BaNi2GeAs (C2/m) (ordered, space group C2/m, 56% unlike pairs) was studied in WC (remark: doubtful: it includes the strain energy of another functional's geometry), where its E − E(C2/m order, 44% unlike pairs) equals -7.384 meV/atom.